In2TeSe2 (I41md), N on Te's site | r2SCAN+rVV10 with HSE06 band edges | emission width at 300 K (hole capture at charge -1): 0.34 eV
CaSrO2 (R-3m, #166), neutral V_O center, O-rich regime | DFT-r2SCAN | formation energy: 7.1 eV
PaOI2 (R3m, #160) | r2SCAN+rVV10 | formation energy: -2.2 eV per atom
post-perovskite RhCaO3(0 0 1), top layer CaO, then O | DFT-r2SCAN | work function: 3.6 eV
ZrSi2O6 (C2/c, #15), V_Zr center | r2SCAN with HSE06 band edges (remark: further charges may be stable) | unpaired electrons (charge -4): 0.00
Zn2GeSiN4(1 0 -1) (P2_1, #4), top layer N (out of ZnN), then Zn (out of ZnN) and Zn, from the bulk band edges | DFT-r2SCAN | ionization potential: 6.7 eV
C18H16CdN14O2 (P-1), (10-1) surface, ending in 2 H over C, from the bulk band edges | r2SCAN+rVV10 | electron affinity: 2.7 eV
low quartz (SiO2), Mg_Si-Al_Si pair | PBE0 (remark: Al_Si–Mg_Si(-3) may not be converged) | binding energy (positive if they attract) (Al_Si(-1) + Mg_Si(-2) → Al_Si–Mg_Si(-3)): -2.19 eV